Calculated properties

Crystal  Space group  Case  Theory  Remark  Result
Na$_2$UTeO$_7$  Ama2, No. 40  Pb at the Na position (8-fold site), sublattice concentration 1/8  PBEsol  -  lattice constant a 7.588 Å; lattice constant b 10.43 Å; lattice constant c 7.571 Å; mean distance from the doped site to its 8 nearest neighbours 2.663 Å; change in volume per atom 0.767 %
NaLi3PtO4  Cm  -  r²SCAN  doubtful: a missing or small moment may come from starting with too little spin, or none  density of states within about 0.4 eV of the Fermi level 0.686 states/eV per atom
ScZrTiAl  P4/nmm  (100) surface, 6.2 Å film  PBEsol  -  work function 3.66 eV
Ga4AlN2As3  R3m  (11-20) surface, 3.7 Å film  BEEF-vdW  doubtful: it includes the strain energy of another functional's geometry  surface energy 0.08 J/m²
ordered Sc$_2$Co$_3$In$_{0.5}$Ga$_{0.5}$  P-3m1, No. 164  -  LDA  doubtful: it includes the strain energy of another functional's geometry  energy of mixing from Sc2Co3Ga and Sc2Co3In in the P63/mmc structure 4.542 meV/atom
Fe4Pt2Pd3  C2/m  -  HSE06  -  density of states within about 0.2 eV of the Fermi level 0.336 states/eV per atom; spin polarisation near the Fermi level -39.75 %; largest spin moment on one atom 3.596 μB
NbPt3Al2  P4/mmm  (110) surface, 8.0 Å film  HSEsol+SOC  doubtful: it includes the strain energy of another functional's geometry  surface energy 2.13 J/m²
RhPt$_4$Al$_5$  P4/m, No. 83  neutral interstitial N atom, 30-atom supercell, elemental reference states  PBEsol  -  formation energy 1.06 eV
Mn$_3$Al$_2$Si$_3$  P-1, No. 2  -  HSE06  -  density of states within about 0.4 eV of the Fermi level 0.322 states/eV per atom; spin polarisation near the Fermi level -18.77 %; largest spin moment on one atom 3.353 μB
BaZnIn$_3$(100) surface  I4mm, No. 107  film thickness 9.4 Å  PBEsol+D3(BJ)  -  density of states within about 0.2 eV of the Fermi level 0.653 states/eV per atom
La$_2$RuFeSi$_4$(010) surface  Amm2, No. 38  film thickness 4.2 Å  HSE06  -  density of states within about 0.2 eV of the Fermi level 0.294 states/eV per atom
ZnCd4Se5  I-4  -  r²SCAN  -  median energy of the optical transitions 5.406 eV
Bi$_2$InSbTe$_6$(010) surface  Imm2, No. 44  film thickness 9.5 Å  PBEsol  -  mean distance to the nearest neighbour 3.030 Å; distance between the film's outermost nuclei 6.257 Å; shortest distance between two atoms 2.946 Å
Li$_2$BaSiTe$_4$  I-42m, No. 121  Sb at the Te position, sublattice concentration 1/16  r²SCAN  -  lattice constant a 7.574 Å; lattice constant c 8.907 Å; mean distance from the doped site to its 3 nearest neighbours 2.850 Å; change in volume per atom 0.132 %
Ti$_4$Ir$_2$Co$_4$NiPtAl$_4$  I-42m, No. 121  -  PET-OMat-S (machine-learned potential)  -  formation energy -0.75 eV per atom
Pt$_2$Si  P31m, No. 157  Sn at the Pt position (11-fold site), sublattice concentration 1/18  SCAN+rVV10  -  density of states within about 0.4 eV of the Fermi level 0.241 states/eV per atom
Ba3Sc2NbO9  P-3m1  neutral Ba vacancy (site 1 of 2), 30-atom cell, from the pure elements  r²SCAN  -  formation energy 10.08 eV
ThOI$_2$  R3m, No. 160  two-dimensional crystal, 1 layer thick  r²SCAN+D3(BJ)  -  cleavage energy 0.25 J/m²
MoAlO$_4$  Cmmm, No. 65  -  rMS-RPBEl  -  density of states within about 0.4 eV of the Fermi level 0.225 states/eV per atom
TaNi$_4$Ga(100) surface  C2/m, No. 12  film thickness 6.4 Å  r²SCAN  -  work function 4.79 eV
In$_2$GaAs$_3$(110) surface  C222$_1$, No. 20  film thickness 5.7 Å  HSEsol  -  electron affinity 3.93 eV
NaNiO$_2$(100) surface  Pmmn, No. 59  film thickness 7.0 Å  r²SCAN+rVV10  -  net magnetic moment 0.44 μB per atom
Cd$_3$In$_2$O$_6$  R3m, No. 160  -  PBEsol+D3  -  calculated gap between filled and empty levels 0.000 eV
Y$_3$Ni$_2$Si$_2$(100) surface  Immm, No. 71  film thickness 4.0 Å  PBEsol  -  surface energy 1.59 J/m²
IrIn$_6$  P4/mmm, No. 123  Mg at the In position (site 1 of 3), sublattice concentration 1/24  PBEsol  -  substitution energy -0.37 eV
Ca$_5$Sn$_3$H  Fmmm, No. 69  neutral missing H atom, 36-atom supercell, elemental reference states  HSE06  doubtful: it includes the strain energy of another functional's geometry  formation energy 0.74 eV
Zr$_6$CO$_2$(10-10) surface  P-31m, No. 162  film thickness 4.9 Å  PBEsol  -  density of states within about 0.2 eV of the Fermi level 0.937 states/eV per atom
InS  Pnnm, No. 58  Hg at the In position, sublattice concentration 1/16  HSE06  doubtful: it includes the strain energy of another functional's geometry  substitution energy 2.24 eV
Pd6Ag5Sn  P2/m  neutral Sn-on-Ag antisite (next to 2 Ag, 8 Pd and 2 Sn), 24-atom cell  r²SCAN+SOC  -  density of states within about 0.4 eV of the Fermi level 0.300 states/eV per atom
MgZrPdCu(110) surface  F-43m, No. 216  film thickness 6.8 Å  mBEEF  doubtful  density of states within about 0.2 eV of the Fermi level 0.582 states/eV per atom
Nb$_2$Mn$_2$FeAl  Cmcm, No. 63  -  PBEsol  -  formation energy -0.27 eV per atom
La$_8$AgGa$_2$  C2/m, No. 12  -  PBEsol  -  lowest optical phonon at the zone centre (negative if imaginary) 24.59 cm⁻¹